Computed values

DFT-r2SCAN predicts that Ga2Al4P3As3 (P3m1, #156) has a softest optical mode frequency at q = 0 (negative if unstable) of 48.46 1/cm, an ε∞ (isotropic average) of 8.491 and a n_avg (long-wavelength limit, mean over directions) of 2.914. DFT-HSE06 gives GeSi3 (P2/m, #10) (-1.5% biaxial strain in the (010) plane, other dimensions held) a softest optical mode frequency at q = 0 (negative if unstable) of 78.82 1/cm. rVV10 predicts that 1T-PtSe2 (+1.5% shear strain between [11-20] and [0001]) has a softest optical mode frequency at q = 0 (negative if unstable) of 151.2 1/cm. DFT-r2SCAN gives Hf2NbRh6Zn3 (Immm, #71) (-1.5% uniaxial strain along [010]) a softest optical mode frequency at q = 0 (negative if unstable) of 74.16 1/cm. DFT-PBEsol gives L21 MnPd2In (+1.5% biaxial strain in the (001) plane) a softest optical mode frequency at q = 0 (negative if unstable) of 114.8 1/cm. r2SCAN+D3(BJ) gives CdSnO3 (P2_1/m, #11) (-0.75% uniaxial strain along [010]) a softest optical mode frequency at q = 0 (negative if unstable) of 55.21 1/cm, an ε∞ (isotropic average) of 3.972 and a n_avg (long-wavelength limit, mean over directions) of 1.993. DFT-HSE06 predicts that chalcopyrite MgSiAs2 (-1.5% biaxial strain in the (001) plane) has a softest optical mode frequency at q = 0 (negative if unstable) of 81.19 1/cm. DFT-HSE06 gives Sc3Co2Ga (P4/mmm) (-1.2% uniaxial strain along [001]) a softest optical mode frequency at q = 0 (negative if unstable) of 118.0 1/cm. DFT (LDA) gives TaWTiRu (F-43m, #216) a softest optical mode frequency at q = 0 (negative if unstable) of 162.0 1/cm. DFT-PBEsol predicts that RbLiMg3O4 (Cm, #8) has a softest optical mode frequency at q = 0 (negative if unstable) of 95.86 1/cm, an ε∞ (isotropic average) of 3.182 and a n_avg (long-wavelength limit, mean over directions) of 1.784. DFT-PBEsol gives AuIn2 (Fm-3m, #225) (-0.8% uniaxial strain along [111]) a softest optical mode frequency at q = 0 (negative if unstable) of 116.2 1/cm. MACE-MPA-0 (machine-learned potential) gives PdPt3 (I4/mmm) a softest optical mode frequency at q = 0 (negative if unstable) of 91.69 1/cm. rVV10 gives MoBr6 (P-31m) (at 1.5 GPa) a softest optical mode frequency at q = 0 (negative if unstable) of 56.71 1/cm. DFT-HSE06 gives Ag2Cu3 (C2/m, #12) a softest optical mode frequency at q = 0 (negative if unstable) of 98.19 1/cm. PET-OMAD-S (machine-learned potential) gives In4Ga3N2As5 (R3m, #160) a softest optical mode frequency at q = 0 (negative if unstable) of 25.03 1/cm. SevenNet-l3i5 (machine-learned potential) predicts that Pb2CuO2F2 (I4/mmm, #139) has a softest optical mode frequency at q = 0 (negative if unstable) of -43.37 1/cm. rVV10 gives GeSe2 (P63mc) (-4.5% biaxial strain in the (0001) plane, other dimensions held) (remark: doubtful: it relaxed to a cell whose proportions differ from the given one's by over 8%) a softest optical mode frequency at q = 0 (negative if unstable) of 32.88 1/cm. DFT-HSE06 predicts that MoPt2Au2 (P-3m1, #164) has a softest optical mode frequency at q = 0 (negative if unstable) of 31.88 1/cm. rVV10 gives Ti2Nb2SeS (Imma, #74) a softest optical mode frequency at q = 0 (negative if unstable) of 67.14 1/cm. PET-OMat-S (machine-learned potential) predicts that Mn4STe3 (R3m) (remark: not the ground state) has a softest optical mode frequency at q = 0 (negative if unstable) of 21.39 1/cm. DFT-PBEsol predicts that MgInBr2Cl (P4/mmm, #123) has a softest optical mode frequency at q = 0 (negative if unstable) of -28.56 1/cm, an ε∞ (isotropic average) of 4.596 and a n_avg (long-wavelength limit, mean over directions) of 2.144. DFT-r2SCAN gives HfMoGe (Pnma, #62) (+1.5% uniaxial strain along [010], other dimensions held) a softest optical mode frequency at q = 0 (negative if unstable) of 84.84 1/cm. rVV10 predicts that TiPtSe3Te (P3m1, #156) has a softest optical mode frequency at q = 0 (negative if unstable) of 29.54 1/cm. DFT-PBEsol gives AuAlSe2O8 (C2/m, #12) a softest optical mode frequency at q = 0 (negative if unstable) of -81.73 1/cm, an ε∞ (isotropic average) of 3.317 and a n_avg (long-wavelength limit, mean over directions) of 1.821. DFT-HSE06 gives Fr2SbIBr4 (I4mm, #107) a softest optical mode frequency at q = 0 (negative if unstable) of 23.91 1/cm. BEEF-vdW predicts that WRu2Pt (P4/mmm, #123) has a softest optical mode frequency at q = 0 (negative if unstable) of 37.70 1/cm. MACE-MPA-0 (machine-learned potential) predicts that Ti2Se (P6_3/mmc, #194) (on the lattice of Ti2S) has a softest optical mode frequency at q = 0 (negative if unstable) of 88.00 1/cm. PET-MAD-S 1.6 (machine-learned potential) predicts that Mg2Be3S4Se (Imm2, #44) has a softest optical mode frequency at q = 0 (negative if unstable) of 68.53 1/cm. DFT-r2SCAN gives Cd3Hg2Se5 (I-4m2, #119) (+2% uniaxial strain along [100], other dimensions held) a softest optical mode frequency at q = 0 (negative if unstable) of 18.89 1/cm. PET-OMAD-S (machine-learned potential) predicts that PtAu4 (I4/m, #87) has a softest optical mode frequency at q = 0 (negative if unstable) of 82.27 1/cm. DFT-PBEsol gives Ge5Si2C (Cmm2) a softest optical mode frequency at q = 0 (negative if unstable) of 81.73 1/cm. r2SCAN+D3(BJ) gives ZrS3 (P21/m) (+1.5% uniaxial strain along [010]) a softest optical mode frequency at q = 0 (negative if unstable) of 82.91 1/cm.